DFT results

* Al2O3/Al0.25Ga0.75N(0001), interstitial H (charge -1; 4.8 Å into the Al0.25Ga0.75N from the interface at the N face (000-1) of Al0.25Ga0.75N; nearest its centre are H at 0.0 Å, Al at 1.7 Å and Ga at 1.8 Å) in a stack: PBEsol on HSE06 geometries (remark: atoms' shifts narrowly missed their lab check; one small model of the interface; the glass has partly ordered) defect-induced Ga 2p core-level binding-energy shift without final-state effects, for an individual atom 3.7 Å from the defect centre -0.42 eV, defect-induced Al 2p core-level binding-energy shift without final-state effects, for an individual atom 3.8 Å from the defect centre -0.43 eV
* Al2O3 on the cation-terminated In0.5Ga0.5As(001) surface, Ga dangling bond (backed by two As and one O) (charge +1; 0.8 Å into the In0.5Ga0.5As from the interface; nearest its centre are Ga at 0.0 Å, O at 1.8 Å and As at 2.4 Å) in a stack: PBEsol on HSE06 geometries (remark: atoms' shifts narrowly missed their lab check; one small model of the interface; the alloy is an ordered stand-in) defect-induced Ga 2p core-level binding-energy shift without final-state effects, for an individual atom 3.6 Å from the defect centre 0.27 eV, defect-induced In 3d core-level binding-energy shift without final-state effects, for an individual atom 3.8 Å from the defect centre 0.29 eV, defect-induced O 1s core-level binding-energy shift without final-state effects, for an individual atom 3.8 Å from the defect centre 0.24 eV, defect-induced As 3d core-level binding-energy shift without final-state effects, for an individual atom 4.0 Å from the defect centre 0.21 eV, defect-induced O 1s core-level binding-energy shift without final-state effects, for an individual atom 4.0 Å from the defect centre 0.18 eV, defect-induced O 1s core-level binding-energy shift without final-state effects, for an individual atom 4.1 Å from the defect centre 0.18 eV